Simulation summary

| Crystal | Space group | Method | Average distance from Y to its 4 nearest neighbors [angstrom] |
|---|---|---|---|
| SmYO2Br2 | Imma | GGA-PBEsol | 2.214 |